MACE-MPA-0 (machine-learned potential) run on CdLaYAl (space group F-43m) finished: shear modulus (Hill average) = 26.40 GPa, Young's modulus (Hill average) = 67.56 GPa, elastic constant C11 = 71.27 GPa, elastic constant C12 = 40.89 GPa, elastic constant C44 = 38.22 GPa, Poisson's ratio (Hill average) = 0.279
r²SCAN+rVV10 run on RhNi2Mg3 (space group P4/mmm) finished: energy of formation = -0.21 eV/atom
PET-OMAD-S (machine-learned potential) run on InB4PSb2As2 (space group P1) finished: longitudinal speed of sound in a polycrystal = 5.837 km/s, transverse speed of sound in a polycrystal = 3.465 km/s, elastic Debye temperature = 445.0 K
PET-OMAD-S (machine-learned potential) run on LiRhPdZn (space group F-43m) finished: longitudinal speed of sound in a polycrystal = 4.772 km/s, transverse speed of sound in a polycrystal = 2.386 km/s, elastic Debye temperature = 339.9 K